First-principles data

Within PBEsol, Pb$_{3}$Te$_{2}$Br$_{2}$ (C2/m, no. 12) (remark: doubtful) is found to have a mean electronic dielectric constant ε$_{∞}$ of 11.05 and a zero-frequency electronic refractive index (directional average) of 3.324.
Al4Si2SeS (P1) was studied in HLE16 (remark: doubtful), where its mean electronic dielectric constant ε$_{∞}$ equals 7.925 and its zero-frequency electronic refractive index (directional average) equals 2.815.